DFT results

DFT-r2SCAN run on Ru substituting for Mo at the coincidence interface of tetragonal MoSi2(110) with β-Si3N4(0001), one solute atom per 0.53 nm², matched at 3:1 surface cells, rotated by 29.9°, Si3N4 strained by 3.1% and 2.8% (remark: not checked against measurements; an idealized interface, with no sites tried inside the Si3N4; the fracture surfaces are metastable) finished: surface segregation energy of a substitutional solute from bulk MoSi₂ onto the MoSi₂ fracture surface (< 0 when bound) = -1.69 eV
DFT-r2SCAN run on Ti replacing Si at the coincidence heterointerface of the tetragonal polymorph of MoSi₂, (110) face, and the Ta-terminated (0001) face of WC-prototype TaN, one solute atom per 0.71 nm², matched at 4:9 surface cells, rotated by 0.1°, TaN strained by 2.8% and 2.5% (remark: not checked against measurements; an idealized interface, with no sites tried inside the TaN; the host has moments that may be an artifact; the conductor would break within itself first) finished: free-surface segregation energy E_seg^FS (solute on the TaN fracture surface, referenced to a substitutional site in bulk MoSi₂, negative if bound) = -0.20 eV
DFT-r2SCAN run on Al on the Si site at the tetragonal MoSi₂(110)/Ru(0001) coincidence interface, one solute atom per 1.24 nm², matched at 7:19 surface cells, rotated by 4.2°, Ru strained by 1.6% and 1.3% (remark: not checked against measurements; an idealized interface, with no sites tried inside the Ru; the conductor would break within itself first) finished: free-surface segregation energy from a substitutional site in bulk MoSi₂, solute on the Ru fracture surface (negative if bound) = 0.42 eV
DFT-r2SCAN run on substitutional B on an Si site at the coincidence interface between tetragonal MoSi₂(110) and Si-terminated cubic 3C-SiC(111), one solute atom per 0.71 nm², matched at 4:9 surface cells, rotated by 0.1°, SiC strained by -2% and -2.3% (remark: not checked against measurements; an idealized interface, with no sites tried inside the SiC) finished: surface segregation energy of a substitutional solute from bulk MoSi₂ onto the MoSi₂ fracture surface (< 0 when bound) = -0.36 eV
DFT-r2SCAN run on Al substituting for Si at the coincidence interface of tetragonal MoSi2(110) with N-terminated TiN(111), one solute atom per 0.71 nm², matched at 4:9 surface cells, rotated by 0.1°, TiN strained by 0.9% and 0.6% (remark: not checked against measurements; an idealized interface, with no sites tried inside the TiN; the fracture surfaces are metastable) finished: surface segregation energy of a substitutional solute from bulk MoSi₂ onto the MoSi₂ fracture surface (< 0 when bound) = -0.43 eV